First-principles data

Formula  Symmetry  Theory  Result
monoclinic La₃Y₁₃O₂₄  No. 5  DFT-r2SCAN  rms displacement at 298 K (La, a) 0.067 Å; rms displacement at 298 K (La, b) 0.068 Å; rms displacement at 298 K (La, c) 0.066 Å; rms displacement at 298 K (Y, a) 0.065 Å; rms displacement at 298 K (Y, b) 0.064 Å; rms displacement at 298 K (Y, c) 0.065 Å
Rb2PbTh2Te6  C2/m  r²SCAN+rVV10  rms displacement at 298 K (Th, a) 0.104 Å; rms displacement at 298 K (Th, b) 0.109 Å; rms displacement at 298 K (Th, c) 0.133 Å; rms displacement at 298 K (Te, a) 0.128 Å; rms displacement at 298 K (Te, b) 0.127 Å; rms displacement at 298 K (Te, c) 0.134 Å